Calculated properties

compound	symmetry	case	experiment	method	result
ZnBe$_{2}$MoN$_{4}$	No. 7	-	-	the RPA on the volume (on PBEsol's orbitals)	volume by the RPA 9.89 Å³ per atom
Cd$_{2}$PCl$_{2}$	No. 14	-	-	DFT (PBE)	net moment 0.00 μB per atom
KLa$_{2}$NbO$_{6}$	No. 14	-	-	r2SCAN meta-GGA	volume 15.5 Å³ per atom
KTlSe	No. 216	-	-	HSE06 hybrid DFT	volume 49.3 Å³ per atom
TiFe$_{4}$Si$_{3}$	No. 229	ion: He, by: interstitial	-	the learned potential PET-MAD (on structures that it relaxed and DFT didn't)	migration barrier for interstitial He, by a learned potential 0.72 eV; migration barrier for interstitial He in all three directions, by a learned potential 0.72 eV
BaAgF$_{6}$	No. 12	-	-	r2SCAN meta-GGA	net moment 0.00 μB per atom
Sr$_{2}$Gd$_{3}$Mg$_{4}$	No. 139	-	-	DFT (PBE)	volume 32.5 Å³ per atom
antimony(III) sulfide	No. 166	-	Sb2S3 (Pnma): cohesive energy = 3.12 eV per atom (heats of formation); Sb2S3 (orthorhombic, Pnma): density = 4.562 g/cm³ (298 K)	r2SCAN+rVV10	density 4.63 g/cm³; energy above competing phases 76 meV/atom; cohesive energy 3.21 eV/atom
K3AgAu2Bi2	Pm	-	-	r2SCAN+rVV10	volume 33.2 Å³ per atom
NiPdIn$_{2}$	No. 12	-	-	r2SCAN meta-GGA	energy of formation -0.35 eV per atom
YCo3Rh2	P6/mmm	-	-	DFT (PBE)	energy of formation -0.17 eV per atom
CrV$_{3}$O$_{5}$F	No. 1	-	-	r2SCAN+rVV10	largest atomic moment 2.31 μB; magnetisation 0.00 T; lead of parallel spins over the best other order -50 meV per magnetic atom
NaZn$_{2}$InSe$_{4}$	No. 166	-	-	HSE06 hybrid DFT	computed band gap 2.10 eV
KNiCoF$_{6}$	No. 66	transition: Néel	-	r2SCAN+U fit to orders, Monte Carlo	Néel temperature by the fit to orders 360 K
Ta$_{3}$VCo$_{3}$	No. 191	-	-	r2SCAN meta-GGA	net moment 0.00 μB per atom
beryllium carbonate	No. 91	-	-	PBE0	computed least direct gap 9.07 eV; density 2.26 g/cm³